formula & symmetry & case & functional & remark & top optical phonon [cm⁻¹] \\
\hline
Se5Zr & Cmcm & [001] axis strained by -2.4%, remaining dimensions unchanged & rVV10 & without LO-TO splitting & 283 \\